First-principles data

LaAt3 [Cmcm], two-dimensional structure, 2 layers / r2SCAN+D4 / computed E_g 2.02 eV
In2SbSe [P4/mmm], (110) surface plane, 8.9 Å film / r2SCAN / computed E_g 0.00 eV
HgS [P42/mnm] / HSE06 / computed E_g 0.52 eV; vs experiment: HgS (cinnabar (alpha), P3121): band gap 2.1 eV (direct)
Mg2ZnO3 [Cmc21], (100) surface plane, 4.9 Å film / PBEsol / computed E_g 2.28 eV
Pt2In3, (0001)-oriented film, about 11 Å thick, with Sn for the outermost In / OFR2 / computed E_g 0.00 eV
ceria (CeO2), (111) surface plane, 9.3 Å film / HSE06 / computed E_g 3.58 eV; vs experiment: bulk CeO2 (Fm-3m): band gap 3.2 eV (bulk)
CuIrS2 [P2/m], (100) surface plane, 17.7 Å film / HSE06 / computed E_g 1.33 eV
LaNiGe [P63/mmc], (11-20) surface plane, 4.1 Å film / HISS / computed E_g 0.00 eV
Pt2AuAg3 [P-3m1], (0001) surface, 7.1 Å film / HSE06 / computed E_g 0.00 eV
Sc3Ir2Co [Cmmm] / r2SCAN+rVV10 / computed E_g 0.00 eV
La3In2Ga [P-3m1], (10-10) surface plane, 4.7 Å film / HSE06 / computed E_g 0.00 eV
Cs2PdH6 [Fm-3m] / PBEsol / computed E_g 3.32 eV
Ni4CuAuAl10 [C2] / r2SCAN / computed E_g 0.00 eV
LaTaO4 [Cmc21], (110) surface plane, 3.8 Å film / HSE06 / computed E_g 5.57 eV
FePd4Ni7 [P2/m] / r2SCAN / computed E_g 0.00 eV
IrCoPtAl [P4mm], (110) surface plane, 7.8 Å film / LDA / computed E_g 0.00 eV